{"formula": "calcium metavanadate (CaV2O6)", "sg": "I4/mmm", "xc": "G0W0 from r²SCAN", "remark": "or more", "electron mass by G0W0, in the heaviest direction [mₑ]": 50}